lanthanum lutetium scandium selenide LaLuSc₂Se₆ [No. 156], -1.5% uniaxial strain along [1-100] by DFT (PBEsol) => harmonic mean of the directional hole effective masses 0.275 m0, elastic strain energy -0.331 meV/atom, σ_uniaxial (tensile > 0) 0.204 GPa
C11b Cr₂Al, -2% uniaxial strain along [100] by hybrid DFT (HSE06) => near-Fermi-level density of states (DOS, window half-width ≈ 0.2 eV) 0.468 states/eV per atom, ⟨v_F⟩ 4.865 10⁵ m/s